Calculated properties

Si-doped InP (F-43m, 3.1×10²⁰ cm⁻³, 1.56% of In sites substituted), periodic array of neutral dopants, at the undoped r2SCAN+rVV10 lattice, no spin-orbit coupling; TASK on r2SCAN geometries (remark: not checked against measurements); rms electron–impurity matrix element times supercell volume at momentum transfer 0.93 Å⁻¹, 0.88 eV from the band edge 200 eV Å³
Al-doped ZnO (P63mc, 1.39% of Zn sites substituted, 5.9×10²⁰ cm⁻³), periodic array of neutral dopants, at the undoped r2SCAN lattice, no spin-orbit coupling; DFT-r2SCAN (remark: not checked against measurements); rms electron–impurity matrix element times supercell volume at momentum transfer 0.40 Å⁻¹, 0.54 eV from the band edge 37 eV Å³